{"formula": "Co4Ga", "sg": "I4/m, tetragonal", "xc": "PBEsol+SOC", "net magnetization [μ_B/atom]": 1.03}
{"formula": "Co4Pt2Cu", "sg": "R-3m", "case": "(11-20) surface, 6.5 Å film", "xc": "optB88-vdW", "net magnetization [μ_B/atom]": 1.13}
{"formula": "CoC4N2H4Cl2", "sg": "Cmmm, orthorhombic", "xc": "rVV10", "net magnetization [μ_B/atom]": 0.08}
{"formula": "Ba2UNiO6", "sg": "Fm-3m, cubic", "xc": "TM", "net magnetization [μ_B/atom]": 0.20}
{"formula": "ScFe6Ge4 (0001)", "sg": "R-3m, rhombohedral", "case": "13.1 Å film", "xc": "r²SCAN+rVV10", "remark": "not the ground state", "net magnetization [μ_B/atom]": 1.44}
{"formula": "AcCuF6 (11-20)", "sg": "R-3m, rhombohedral", "case": "7.1 Å film", "xc": "HSE06 hybrid DFT", "net magnetization [μ_B/atom]": 0.25}
{"formula": "MgNi3", "sg": "P63/mmc, hexagonal", "xc": "DFT (PBEsol)", "net magnetization [μ_B/atom]": 0.28}
{"formula": "SrFeB (100)", "sg": "P4/nmm, tetragonal", "case": "7.4 Å film", "xc": "r2SCAN meta-GGA", "net magnetization [μ_B/atom]": 0.43}
{"formula": "Ba2CuF6", "sg": "Cmce", "xc": "PBEsol+U", "net magnetization [μ_B/atom]": 0.11}
{"formula": "Ca3MnGa3Ge2", "case": "slab cut parallel to the (10-10) plane, about 12 Å thick (on the ordered crystal's own axes)", "xc": "HSE06 hybrid DFT", "net magnetization [μ_B/atom]": 0.45}
{"formula": "Co4Pt4Ni (110)", "sg": "I4/mmm, tetragonal", "case": "11.2 Å film", "xc": "DFT-LDA", "net magnetization [μ_B/atom]": 1.03}
{"formula": "WFe5Al4", "sg": "P4/mmm", "case": "(101) surface, 11.3 Å film", "xc": "DFT (PBEsol)", "net magnetization [μ_B/atom]": 0.36}
{"formula": "Mn3PtS8", "sg": "R-3m, rhombohedral", "case": "2D slab, 2 layers", "xc": "r2SCAN meta-GGA", "net magnetization [μ_B/atom]": 0.75}
{"formula": "wolframite-type iron(II) molybdate (001)", "case": "4.9 Å film", "xc": "DFT (PBEsol)", "net magnetization [μ_B/atom]": 0.67}
{"formula": "CoPt3Ni2", "sg": "C2/m", "xc": "PBEsol+SOC", "net magnetization [μ_B/atom]": 0.68}
{"formula": "half-Heusler HoNiBi", "xc": "PBEsol+SOC", "net magnetization [μ_B/atom]": 1.23}
{"formula": "molybdenum dioxide (MoO2)", "sg": "Fm-3m, cubic", "case": "(311) facet, 8.9 Å film", "xc": "DFT (PBEsol)", "net magnetization [μ_B/atom]": 0.66}
{"formula": "MnBr2", "sg": "P63mc", "xc": "EV93", "net magnetization [μ_B/atom]": 1.67}
{"formula": "wolframite nickel tungstate (010)", "case": "16.9 Å film", "xc": "DFT (PBEsol)", "remark": "not the ground state", "net magnetization [μ_B/atom]": 0.33}
{"formula": "LaPdMnGe2", "sg": "I-4m2, tetragonal", "xc": "DFT (PBEsol)", "net magnetization [μ_B/atom]": 0.73}
{"formula": "NbPtCu", "case": "slab cut parallel to the (11-20) plane, about 9 Å thick, with Mn for the outermost Cu", "xc": "HSE06 hybrid DFT", "net magnetization [μ_B/atom]": 0.49}
{"formula": "MnNiSe2 (10-10)", "sg": "P-3m1, trigonal", "case": "9.4 Å film", "xc": "r2SCAN meta-GGA", "net magnetization [μ_B/atom]": 1.60}
{"formula": "NaCl-type plutonium arsenide (110)", "case": "12.2 Å film", "xc": "r²SCAN+SOC", "net magnetization [μ_B/atom]": 2.42}
{"formula": "chromium sulfide chloride (CrSCl)", "sg": "Pmmn, orthorhombic", "case": "2D slab, 1 layer", "xc": "HSE12", "net magnetization [μ_B/atom]": 1.00}
{"formula": "Ru2Co4PtGeSi4", "sg": "I4mm", "xc": "DFT (PBEsol)", "net magnetization [μ_B/atom]": 0.14}
{"formula": "NpCu2Ge2 (100)", "sg": "I4/mmm, tetragonal", "case": "8.0 Å film", "xc": "EV93", "net magnetization [μ_B/atom]": 0.88}
{"formula": "La2NiTiO6 (11-20)", "sg": "R-3, rhombohedral", "case": "5.6 Å film", "xc": "DFT (PBEsol)", "remark": "not the ground state", "net magnetization [μ_B/atom]": 0.20}
{"formula": "UFe2Si2", "sg": "I4/mmm", "case": "(100) surface, 7.8 Å film", "xc": "DFT (PBEsol)", "remark": "doubtful", "net magnetization [μ_B/atom]": 0.08}
{"formula": "Pt3Ni4 (010)", "sg": "Immm, orthorhombic", "case": "7.1 Å film", "xc": "r2SCAN meta-GGA", "net magnetization [μ_B/atom]": 0.68}
{"formula": "FePdP", "sg": "P4/nmm", "case": "(100) surface, 5.4 Å film", "xc": "r2SCAN meta-GGA", "net magnetization [μ_B/atom]": 0.78}
{"formula": "TaRuCo (10-10)", "sg": "P63/mmc, hexagonal", "case": "14.6 Å film", "xc": "BEEF-vdW", "net magnetization [μ_B/atom]": 0.06}
{"formula": "TiVO4 (110)", "sg": "C2221, orthorhombic", "case": "4.6 Å film", "xc": "r2SCAN meta-GGA", "net magnetization [μ_B/atom]": 0.17}